DFT results

- water-solvated [Sn(C₅H₇O₂)(OH)₃(H₂O)] complex, distorted octahedral, singlet, ligand bound by 2 carbonyl O; ligand, in any protonation state: acetylacetonate: B3LYP-D4/C-PCM with no outer waters shortest bond length from Sn to the ligand's carbonyl O 2.110 Å, longest bond length from Sn to the ligand's carbonyl O 2.121 Å, shortest tin–hydroxide bond length 2.017 Å, maximum Sn–OH bond distance 2.025 Å, r(Sn–O_water) 2.314 Å
- amorphous Ga-Zn mixed oxide with a molar Ga-to-Zn ratio of 1:5, O atom (neighbours Ga at 1.83 Å (which has 4 O), Zn at 1.91 Å (2 O), Zn at 1.95 Å (4 O); 3.79 Å from the defect) at an O vacancy holding one H (charge 0; as H on metal; the missing O was bonded to 4 Zn; nearest metals Zn at 1.7 Å, Zn at 2.1 Å, Zn at 2.2 Å, Zn at 2.7 Å and Ga at 3.2 Å): r²SCAN (remark: a learned potential made the glass; it may ionize in a larger cell; this form is never the stable one in HSE06) s-like net spin within the atom's PAW radius 0.008 electrons, p-orbital spin population in the atom's PAW sphere 0.025 electrons
- orthorhombic NiSi (Pnma), no deviation from stoichiometry: RPBE + transition-state theory with r²SCAN vibrations (remark: the same calculation in r2SCAN missed its lab check on diffusion in compounds; a lower path may exist) Arrhenius activation energy of the b-axis mass-transport diffusion coefficient of complete formula units (not a tracer coefficient) at 300 °C 3.01 eV, log10 of the mass-transport (not tracer) diffusion coefficient of whole formula units in cm²/s at 100 °C along the b axis -39.9, log10 of the mass-transport (not tracer) diffusion coefficient of whole formula units in cm²/s at 300 °C along the b axis -25.8, log10 of the mass-transport (not tracer) diffusion coefficient of whole formula units in cm²/s at 400 °C along the b axis -21.8
- 5-atom nickel nucleus on the clean NiAl(110) surface, best structure from the search, no reaction with the substrate: r²SCAN+rVV10 (remark: this method missed its lab check; a larger cell may hold a lower, longer shape) detachment energy of one atom to an isolated adatom 0.56 eV
- gas-phase reaction Al(NHtBu)3 → Al(NH2)(NHtBu)2 + Me2C=CH2: ωB97M-V//PBE0-D3(BJ) (remark: not checked against measurements) ΔH^‡(298 K), single step 273.2 kJ/mol, ΔG‡ (298 K, 1 bar), one step 271 kJ/mol, ΔG‡ (500 K, 1 bar), one step 270 kJ/mol, ΔG‡ (700 K, 1 bar), one step 269 kJ/mol
- rutile SnO₂ (P4₂/mnm), Y at the Sn position, charge state -1: r²SCAN (remark: such values missed their lab check) average initial-state O 1s core-level shift (CLS, binding-energy scale) from pristine bulk for 4 atoms in the shell 2.2 Å from the defect center, lower in value of the shell's 2 environments -1.06 eV, initial-state O 1s core-level binding energy shift relative to the pristine crystal, averaged over 2 atoms at 2.2 Å from the defect center (higher value of 2 inequivalent site types at that distance) -0.94 eV, ΔEB(O 1s) relative to the perfect crystal (initial state, mean of 4 atoms 3.6 Å from the defect centre) -0.28 eV
- Si, substitutional Sn dopant adjacent to the Si self-interstitial, net magnetization 1 μB (q = +1), 0 μB (q = 0), metastable geometry for q = +1: DD-r²SCAN (remark: one charge is never the lowest (negative U); it has rearranged away from the named sites; the pair isn't bound at some charges; such values missed their lab check) vertical optical emission energy, conduction band to defect, charge +1 before capture 0.26 eV, E_opt (vertical), electron photoionization to the conduction band from charge 0 1.00 eV, vertical emission energy for radiative hole capture at charge state 0 0.15 eV, vertical hole photoionization energy of the defect in charge state +1 0.89 eV
- one Zr atom on free-standing pristine monolayer 1H-WS2, where it lands, in a periodic sheet of 81 atoms: HSE06+rVV10 on r²SCAN+rVV10 geometries top filled electronic level, measured from the vacuum level on the side where the atom sits -3.97 eV, E_LUMO − E_vac (atom side) -3.40 eV
- Sn-doped polar orthorhombic (Pca2_1) Hf₀.₅Zr₀.₅O₂ with Sn on 6.25% of the cation sites and uncompensated vacancies on 3.12% of the O sites, σ = 0, single SQS configuration, Hf₁₅Zr₁₅Sn₂O₆₂: r²SCAN+rVV10 (remark: not checked against measurements) a lattice parameter 5.272 Å, lattice constant b 5.023 Å, c-axis length 5.081 Å
- hexagonal Pd₅Ca (P6/mmm): r²SCAN with spin–orbit coupling (remark: not checked against measurements) electron-phonon coupling constant λ 0.427, λtr along the a axis 0.430, c-axis transport electron–phonon coupling constant 0.479, Allen-Dynes logarithmic average phonon frequency 10.3 meV
- β-Si3N4(0001) with 6.0 NH2 and 6.0 NH per nm², band of the symmetric C-H stretch of CH3 bonded to C (mixed with the antisymmetric C-H stretch of CH3 bonded to O; 2 modes per cell) at the reacting site after the step N-H* + Hf(MeCp)2Me(OMe) → N-Hf(MeCp)2(OMe)* + CH4, 1.5 nm² cell: rev-vdW-DF2 (remark: the product may have lower forms) ⟨d⟩ of the stretching bonds 1.103 Å
- Pt_6/ML-WS₂ (ML = monolayer), prior to any reaction with the substrate: HSE06+D3(BJ)//r²SCAN+rVV10 (remark: the same calculation in r2SCAN+rVV10 missed its lab check; the program warned about an electronic state) energy of the heaped or upright form less the flat-lying form -1.20 eV
- N-vacancy defect near the interface between SiO₂ and GaN(1-100), in GaN, 1.8 Å from interface 2, bonded to 4 Ga atoms: HSE (remark: one site in one model) net spin moment of the cell at charge -2 1 Bohr magnetons, shortest Ga-Ga distance across the vacancy in charge state -2 2.40 Å, max. Hirshfeld spin per atom (Ga, q = -2) 0.20 Bohr magnetons
- reaction C2* → 2 C* on Ru(0001) precovered with 11.8 F per nm², surface cell area 1.02 nm²: RPBE//rev-vdW-DF2 (remark: the layer rearranges into a higher form than its reference, and a lower one may exist; the barrier may be too high, as the path starts above the reactants' lowest state) energy barrier for the surface reaction from the adsorbed initial state 1.95 eV
- strontium-doped ZrO₂ in the polar Pca2_1 phase, Sr on 3.12% of cation sites with compensating V_O on 1.56% of O sites, biaxially strained (-3%) (001) film, single Zr₃₁SrO₆₃ SQS, coherent polarization reversal by exchange of the polar and nonpolar spacer layers: r²SCAN (remark: the same calculation in r2SCAN+rVV10 missed its lab check; real films switch at far lower fields) forward-switching intrinsic Ec, from the steepest gradient of the energy–polarization path 9.8 MV/cm, backward-switching intrinsic Ec, from the steepest gradient of the energy–polarization path 7.5 MV/cm
- hydroxylated β-Ga₂O₃(010) surface (5.8 terminal OH nm⁻², 5.8 bridging OH nm⁻²) after substitution of F for 2.9 OH nm⁻², removal of one surface atom as GaF3(g), 1.37 nm² surface cell: RPBE//r²SCAN+rVV10 (remark: not checked against measurements; an upper bound) energy of removal at the most favourable site found, using surface ligands where any are needed 4.27 eV
- amorphous In-Ga mixed oxide with a molar In-to-Ga ratio of 1:1, Ga atom (neighbours O at 1.82, 1.85, 1.86 and 1.87 Å; nearest metal Ga at 3.05 Å; 4.58 Å from the defect) at an O vacancy (charge +1; the missing O was bonded to 3 Ga; nearest metals Ga at 1.8 Å, Ga at 2.0 Å, Ga at 2.5 Å, In at 3.4 Å and Ga at 3.9 Å): r²SCAN (remark: a learned potential made the glass; it may ionize in a larger cell; this form is never the stable one in HSE06) s-like net spin within the atom's PAW radius 0.007 electrons, p-orbital spin population in the atom's PAW sphere 0.004 electrons, atomic d spin population ρd within the PAW radius 0.001 electrons
- gaseous WSCl4, name: tetrachlorosulfidotungsten: ωB97M-V//ωB97X-D3(BJ) (remark: not checked against measurements) ionization energy without geometry relaxation 10.83 eV, adiabatic ionization energy 10.00 eV, E(neutral) − E(anion) with both at the neutral equilibrium geometry 3.40 eV, electron affinity E(optimized neutral) − E(optimized anion) 3.62 eV, anion VDE 3.80 eV
- reaction MoH2Cp2* → MoHCp2* + H* on Mo(110) precovered with 11.4 O per nm², surface cell area 1.75 nm²: rev-vdW-DF2 (remark: this method missed its lab check on clean surfaces' barriers; the layer has a lower arrangement that the search missed; the barrier may be far too high, as the path may not begin at the reactant's lowest pose; the layer rearranges into a higher form than its reference, and a lower one may exist; a lower path, on which other bonds change too, may exist) energy barrier for the surface reaction from the adsorbed initial state 1.78 eV, saddle-point energy with respect to the gaseous reactant -0.21 eV
- Pt5TlSi (P4/mmm), r2SCAN structure: r²SCAN with spin–orbit coupling Fermi velocity averaged over the Fermi surface 5.33 ×10⁵ m/s
- NH₃ on GaN(0001) where each top Ga atom carries either OH (three in four) or H₂O (one in four), coverage 0.95 × 10¹⁴ cm⁻², molecular state: r²SCAN+rVV10 (remark: not checked against measurements; the slab has an unscreened polarization field; the surface is metastable, as it has a lower form; at best metastable, as a reacted form is lower in r2SCAN+rVV10) electronic adsorption energy ΔE_ads, exothermic negative -0.60 eV
- ZrO₂:Y (6.25 cat%) in the monoclinic P21/c phase with compensating V_O on 1.56% of sites, in-plane cell vectors of the polar phase's (001) plane scaled by +2% biaxial strain, own orientation of lowest energy, one special quasi-random Zr₃₀Y₂O₆₃ cell: r²SCAN (remark: not checked against measurements) energy relative to the polar orthorhombic Pca2_1 film -73.1 meV per formula unit
- aqueous conversion of [Zr(C2H3O2)2(OH)2(H2O)] (distorted pentagonal bipyramidal, singlet, ligand bound by 4 carboxyl O) to [Zr(C2H3O2)2(OH)2(H2O)2] (octahedral, singlet, ligand bound by 2 carboxyl O), balanced by liquid water; ligand, in any protonation state: acetate: r²SCAN-D4/SMD//B3LYP-D4 with no outer waters (remark: not checked against measurements) standard free energy change ΔG° at 25 °C 4.7 kJ/mol
- orthorhombic LuSi (Cmcm), randomly distributed Si vacancies, 6.2 defects per 100 lattice sites, i.e. 12% of the Si sublattice: GGA-PBEsol smallest nearest-neighbour separation between silicon atoms 2.41 Å, closest Si···Lu contact 2.79 Å, smallest nearest-neighbour separation between lutetium atoms 3.29 Å
- NH₂ adlayer on Si-terminated Mo₃Si(110), surface cell area 1.35 nm²: r²SCAN+rVV10//rev-vdW-DF2 (remark: not checked against measurements) average formation energy per adsorbate at a coverage of 0.7 nm⁻², relative to gas-phase NH₃ and H₂ -0.90 eV, average formation energy per adsorbate at a coverage of 3.0 nm⁻², relative to gas-phase NH₃ and H₂ -0.88 eV, average formation energy per adsorbate at a coverage of 4.4 nm⁻², relative to gas-phase NH₃ and H₂ -0.81 eV, average formation energy per adsorbate at a coverage of 5.9 nm⁻², relative to gas-phase NH₃ and H₂ -0.75 eV, average formation energy per adsorbate at a coverage of 8.9 nm⁻², relative to gas-phase NH₃ and H₂ -0.60 eV, average formation energy per adsorbate at a coverage of 10.3 nm⁻², relative to gas-phase NH₃ and H₂ -0.49 eV
- O⁺ fragment ion production via e⁻ + O₃ → O₂ + O⁺ + 2e⁻ in the gas phase, parent molecule: ozone: B2GP-PLYP-D3(BJ)//ωB97X-D3(BJ) (remark: this method's mean absolute error is over its lab check's limit; the double hybrid and the other functionals disagree) 0 K thermochemical threshold energy 13.80 eV
- a-InGaZnO₄ at a low density of 5.53 g/cm³, Ga atom (bonded to 4 O; 3.51 Å from the defect) at an O vacancy holding one H (charge -1; as H on metal; the missing O was bonded to 4 In; nearest metals In at 1.9 Å, In at 2.0 Å, In at 2.5 Å, In at 2.7 Å and Ga at 3.6 Å): r²SCAN (remark: such values missed their lab check; a learned potential made the glass; metals trap two of the electrons, and in HSE06 such forms are almost never as stable as charge +1; includes a lasting rearrangement of the glass) ⁷¹Ga quadrupolar coupling constant C_Q -12.0 MHz, electric field gradient asymmetry parameter 0.59
- hexagonal TaPbS₂ (P6₃/mmc), r2SCAN-relaxed structure: LAK + Boltzmann transport with a constant relaxation time (remark: the same calculation in r2SCAN missed its lab check on Hall coefficients for a constant mean free path; may not be converged; so anisotropic that a polycrystal's value can lie far from the mean) low-field ordinary Hall constant at 295 K for a field applied along the a direction (positive if hole-like) 2.36 ×10⁻¹⁰ m³/C, ordinary Hall resistivity per unit field ρH/B at 295 K for weak B along c (negative for electron-like conduction) 0.672 ×10⁻¹⁰ m³/C, direction-averaged ordinary low-field Hall coefficient RH at 295 K (negative for electrons) 1.79 ×10⁻¹⁰ m³/C
- a Mo vacancy in a stack of amorphous Al2O3 between Mo(110) electrodes with 6.2 more O per nm², 4.4 Å inside the electrode from interface 1, at a site bonded to 14 Mo, 8.9×10¹³ per cm²: HSE (remark: one site in one model; only its sign was checked against measurements) ΔΦB,n (> 0 when the effective work function increases) 0.01 eV
- clean W(110), reaction HfCpCl3 → Hf(C5H5)Cl2* + Cl* (HfCpCl3 = trichloro(cyclopentadienyl)hafnium) at a full inhibitor layer of acetylacetone (enol) (bound by Hacac → C5H7O2* + ½ H2; 2.7 per nm²), at a gas pressure of 10 Pa, in a 1.48 nm² simulation cell: transition-state theory on rev-vdW-DF2//r²SCAN+rVV10 (remark: not checked against measurements; from a constrained structure, not a true saddle; the product can fall back, so it assumes a further step that takes 1 s; with estimated vibrations) log10(net TOF / s⁻¹) at 150 °C, without competing reactions -29.4, log10(net TOF / s⁻¹) at 250 °C, without competing reactions -26.7, log10(net TOF / s⁻¹) at 350 °C, without competing reactions -24.7
- gas-phase formation of CuI and AlClI₂ from CuCl and AlI₃ via ligand exchange: ωB97X-D3(BJ) d(Cu–I) of the new bond in the first product 2.37 Å, Mayer bond order of the new Cu-I bond in the first product 1.04, Hirshfeld charge q(Cu) in the first product 0.36 e
- gas-phase reaction Si(CH3)3(NHSi(CH3)3) + Si(O)(OSiH3)2 → Si(CH3)3(NHSi(OSiH3)2(OSi(CH3)3)), second reactant: a molecular model of a silanone, which is an Si=O; surface modeled: silica: ωB97X-D3(BJ) Hirshfeld charge on the less positive Si at the reaction site in the product 0.46 e, Hirshfeld charge on the more positive Si at the reaction site in the product 0.57 e